{"formula": "MgHg2S3", "sg": "Cm", "xc": "GGA-PBEsol", "remark": "doubtful: it relaxed to a cell whose proportions differ from the given one's by over 8%", "hole mass (harmonic mean over directions) [m_e]": 0.182, "shear modulus (Hill average) [GPa]": 16.16, "Young's modulus (Hill average) [GPa]": 44.43, "highest zone-centre vibration of the computed cell [cm⁻¹]": 337.7, "energy relative to the Imm2 order [meV/atom]": 1.152, "Poisson's ratio (Hill average)": 0.374}
{"formula": "In₂ZnPdIr₂Zr₃", "sg": "Amm2, no. 38", "xc": "r²SCAN", "lattice constant a [Å]": 3.424, "lattice constant b [Å]": 12.95, "lattice constant c [Å]": 7.507, "density [g/cm³]": 10.57, "mean distance to the nearest neighbour [Å]": 2.695}
{"formula": "InLi₈", "sg": "I4/mmm, no. 139", "case": "cell parameters taken from Li₈Ag", "xc": "r²SCAN", "remark": "doubtful: the k-mesh, or the interpolation on it, may be too coarse", "density of states within about 0.2 eV of the Fermi level [states/eV per atom]": 0.363}
{"formula": "AsFCl₂", "sg": "Cm, no. 8", "xc": "PBE0", "calculated band gap [eV]": 5.43}
{"formula": "Al₆NiRh₃", "sg": "Amm2, no. 38", "xc": "PET-OMat-S (machine-learned potential)", "lowest optical phonon at the zone centre (negative if imaginary) [cm⁻¹]": 63.48}
{"formula": "ordered GaSe₀.₇₅S₀.₂₅", "sg": "P6₃mc, no. 186", "xc": "rev-vdW-DF2", "calculated smallest direct gap [eV]": 0.825}
{"formula": "Pd₃Pt", "sg": "Cmmm, no. 65", "xc": "EAM (force field)", "bulk modulus [GPa]": 240}
{"formula": "In₄PAsSb₂", "sg": "I4̄2m, no. 121", "xc": "vdW-DF2", "remark": "doubtful: it includes the strain energy of another functional's geometry", "formation energy [eV/atom]": -0.09}
{"formula": "CuNiRh₄", "sg": "P3m1, no. 156", "xc": "SCAN", "remark": "doubtful: the cell isn't fully relaxed", "magnetic moment [μB/atom]": 0.32}
{"formula": "InCuMg₂S₄", "sg": "I4̄2m, no. 121", "xc": "r2SCAN-L", "remark": "doubtful", "hole mass (harmonic mean over directions) [m_e]": 0.871}
{"formula": "CsScS2", "sg": "P63/mmc", "xc": "r²SCAN", "volume [Å³/atom]": 25.9}
{"formula": "Ir₂SrB₂", "sg": "Fddd, no. 70", "case": "biaxially strained by +4.5% in the (001) plane", "xc": "r²SCAN", "density of states within about 0.2 eV of the Fermi level [states/eV per atom]": 0.228, "energy relative to the unstrained cell [meV/atom]": 46.04, "mean in-plane stress, positive in tension [GPa]": 10.13}
{"formula": "Ga7Sb3As4", "sg": "R3m", "xc": "MACE-MPA-0 (machine-learned potential)", "lowest optical phonon at the zone centre (negative if imaginary) [cm⁻¹]": 26.97}
{"formula": "fluorite-type SiO₂", "sg": "Fm3̄m, no. 225", "xc": "MACE-MPA-0 (machine-learned potential)", "formation energy [eV/atom]": -1.82, "lab value": "SiO2 (α-quartz, P3221): formation enthalpy -910.7 kJ/mol (298 K)"}
{"formula": "CdSrBaP₂", "sg": "Cmc2₁, no. 36", "xc": "LDA", "electron effective mass [m_e]": 0.32}
{"formula": "Ni₂GeO₄", "sg": "Fd3̄m, no. 227", "case": "under 5 GPa pressure", "xc": "DD-r2SCANH", "onset of strong absorption (10 per μm) [eV]": 4.362, "reflectance at 589 nm [%]": 11.60, "refractive index at 589 nm": 2.033, "extinction coefficient at 589 nm": 0.000, "refractive index at 193 nm": 2.563, "extinction coefficient at 193 nm": 0.361}
{"formula": "Cr₃WP₆Sb₂", "sg": "Cm, no. 8", "xc": "SevenNet-l3i5 (machine-learned potential)", "remark": "without LO-TO splitting", "highest zone-center phonon [cm-1]": 385}
{"formula": "MoV₃C₄", "sg": "I4/mmm, no. 139", "xc": "HSE", "remark": "doubtful: it includes the strain energy of another functional's geometry", "energy relative to the P4/mmm order [meV/atom]": -4.848}
{"formula": "BiCu", "sg": "Pmma, no. 51", "case": "biaxially strained by +2% in the (001) plane", "xc": "r2SCAN+D3(BJ)", "volume [Å³/atom]": 21.9}
{"formula": "HfSe2", "sg": "Pnma", "xc": "rev-vdW-DF2", "bulk modulus [GPa]": 93}
{"formula": "Cr₂Ta₅", "sg": "C2/m, no. 12", "case": "cell parameters taken from Ta₅Mo₂", "xc": "GGA-PBEsol", "elastic Debye temperature [K]": 252.3}
{"formula": "Co₂Zr₃Sc₂", "sg": "C2/m, no. 12", "case": "under 3 GPa pressure", "xc": "N12", "density of states within about 0.2 eV of the Fermi level [states/eV per atom]": 1.193}
{"formula": "InAl5P2As4", "sg": "P3m1", "xc": "r²SCAN", "hole mass (harmonic mean over directions) [m_e]": 0.311}
{"formula": "Sr2Cu2Al", "sg": "R-3m", "case": "-1.2% biaxial strain in the (0001) plane", "xc": "r2SCAN+SOC", "density of states within about 0.2 eV of the Fermi level [states/eV per atom]": 0.645, "mean in-plane stress, positive in tension [GPa]": -1.429}